Simulation summary

## monoclinic ZrO2 [P21/c], interstitial H next to interstitial H, charge -1, spin 1/2, about C1 symmetry, nucleus: Zr with 7 O at 2.11 to 2.29 Å and 1 H at 2.40 Å, with the most spin
hybrid DFT (HSE06) results
remark: not checked against measurements; this charge is never the stable one; the sign means little, as η is near 1
⁹¹Zr quadrupole coupling constant C$_{Q}$: 16.3 MHz
quadrupole asymmetry parameter: 0.99

## HZO [Pc], vacancy–vacancy defect pair (V$_{O}$–V$_{O}$), polar orthorhombic phase, Hf and Zr in alternate (001) planes, charge +1, spin 1/2, on the O site with 1 Hf and 2 Zr at a mean 2.11 Å and the O site with 2 Hf and 2 Zr at a mean 2.19 Å, about C1 symmetry, nucleus: Zr with 5 O at 2.03 to 2.29 Å, 3.93 Å from the atom with the most spin
hybrid DFT (HSE06) results
⁹¹Zr quadrupole coupling constant C$_{Q}$: -35.2 MHz
quadrupole asymmetry parameter: 0.08
spin-up minus spin-down electron count in the atom's Voronoi cell: 0.155 electrons
s-projected spin magnetization within the atom's PAW sphere: 0.009 electrons
p-projected spin magnetization within the atom's PAW sphere: 0.005 electrons
N$_{d}$↑ − N$_{d}$↓ in the atom's PAW sphere: 0.043 electrons